optB88-vdW predicts that monoclinic SnPb₃TeSe₃ [Cm, monoclinic] has a theoretical band gap Eg of 0.00 eV.
DFT-r2SCAN gives tetragonal NaLaSn₂O₆ [I4̄2m, tetragonal] a theoretical band gap Eg of 2.76 eV.